First-principles data

iron(III) antimonate [P-421m] by HSE06 → highest magnetic moment on any atom 4.04 μB, net magnetization 0.00 T, energy gain of the FM state over the most stable alternative spin configuration -80 meV per magnetic atom
NaMg15Hf15VB64 [P6/mmm] by r2SCAN (remark: the magnetic order is undecided) → highest magnetic moment on any atom 0.75 μB, net magnetization 0.01 T, spin polarization ratio at the Fermi energy (absolute value) 0.00 %
Li3FeAl2O6 [P43212] by r2SCAN+U (remark: the magnetic order is undecided) → highest magnetic moment on any atom 3.80 μB, net magnetization 0.45 T, energy gain of the FM state over the most stable alternative spin configuration 0.0 meV per magnetic atom
LiBaCuF6 [P312] by r2SCAN+U (remark: the magnetic order is undecided) → highest magnetic moment on any atom 1.23 μB, net magnetization 0.00 T, energy gain of the FM state over the most stable alternative spin configuration 0.0 meV per magnetic atom
Cr2TiO5 [C2/c] by r2SCAN+U → highest magnetic moment on any atom 2.36 μB, net magnetization 0.00 T, energy gain of the FM state over the most stable alternative spin configuration -23 meV per magnetic atom
Ni17Rh2O20 [P-1] by r2SCAN+U → highest magnetic moment on any atom 1.67 μB, net magnetization 0.06 T, energy gain of the FM state over the most stable alternative spin configuration -89.5 meV per magnetic atom
Fe13Si3 [Pm-3m] by r2SCAN → highest magnetic moment on any atom 2.85 μB, net magnetization 2.00 T, spin polarization ratio at the Fermi energy (absolute value) 51 %, energy gain of the FM state over the most stable alternative spin configuration 95 meV per magnetic atom
CoNi3Pt2 [P2/c] by r2SCAN → highest magnetic moment on any atom 2.09 μB, net magnetization 0.80 T, spin polarization ratio at the Fermi energy (absolute value) 66 %, energy gain of the FM state over the most stable alternative spin configuration 21 meV per magnetic atom
Mn2Co2CuSb2 [P-4m2] by r2SCAN (remark: the magnetic order is undecided) → highest magnetic moment on any atom 3.86 μB, net magnetization 0.00 T, spin polarization ratio at the Fermi energy (absolute value) 0.00 %, energy gain of the FM state over the most stable alternative spin configuration -1 meV per magnetic atom
Ba3Sr2Sc4NbO13 [P4/mmm] by r2SCAN (remark: the magnetic order is undecided) → highest magnetic moment on any atom 0.40 μB, net magnetization 0.03 T, spin polarization ratio at the Fermi energy (absolute value) 70 %, energy gain of the FM state over the most stable alternative spin configuration 0.0 meV per magnetic atom
ScRu2 [Fd-3m] by r2SCAN (remark: the magnetic order is undecided) → highest magnetic moment on any atom 0.20 μB, net magnetization 0.07 T, spin polarization ratio at the Fermi energy (absolute value) 39 %, energy gain of the FM state over the most stable alternative spin configuration 2 meV per magnetic atom
Mn2SnO6 [Pbcn] by r2SCAN → highest magnetic moment on any atom 2.42 μB, net magnetization 0.00 T, energy gain of the FM state over the most stable alternative spin configuration -23 meV per magnetic atom
MnNb3O6 [P6322] by r2SCAN → highest magnetic moment on any atom 4.11 μB, net magnetization 0.41 T, spin polarization ratio at the Fermi energy (absolute value) 66 %, energy gain of the FM state over the most stable alternative spin configuration 21 meV per magnetic atom
Ag7ZnGa7TcTe4S12 [P1] by r2SCAN → highest magnetic moment on any atom 3.24 μB, net magnetization 0.00 T, energy gain of the FM state over the most stable alternative spin configuration -25 meV per magnetic atom
Ti3Zn2N2 [P-3m1] by r2SCAN (remark: the magnetic order is undecided) → highest magnetic moment on any atom 0.23 μB, net magnetization 0.00 T, spin polarization ratio at the Fermi energy (absolute value) 0.00 %, energy gain of the FM state over the most stable alternative spin configuration -1 meV per magnetic atom
MnSc2Mo2O12 [Pbcn] by r2SCAN (remark: the magnetic order is undecided) → highest magnetic moment on any atom 0.74 μB, net magnetization 0.04 T, energy gain of the FM state over the most stable alternative spin configuration 0.0 meV per magnetic atom